| formula | space group | case | functional | largest spin moment on one atom [μB] | expt. |
|---|---|---|---|---|---|
| cubic LiRu₄Co₃O₁₂ | #204 | - | r²SCAN | 1.740 | - |
| monoclinic NaFeO₂ | #12 | (001) in-plane biaxial strain of -0.75% | LAK | 4.124 | unstrained NaFeO2 (β, Pna21): ordered moment = 4.2 μB (for Fe, 290 K) |
| cubic GdAuSn | #216 | - | HSE | 6.902 | - |
| orthorhombic Ag₂SnMn₃O₈ | #36 | - | r²SCAN | 3.800 | - |